{"formula": "isolated Y adatom on the bare AlN(101̄0) surface", "xc": "r2SCAN+rVV10", "adatom–N bond length (shortest) at the lowest-barrier diffusion transition state [Å]": 2.04, "adatom height at the transition state of the easiest hop, relative to the clean surface's outermost atom [Å]": 1.94, "QTAIM (Bader) charge at the saddle point of the lowest-barrier hop [e]": 1.19, "abs(ms) of the adatom from Hirshfeld partitioning, saddle point of the lowest-barrier hop [Bohr magnetons]": 0.08}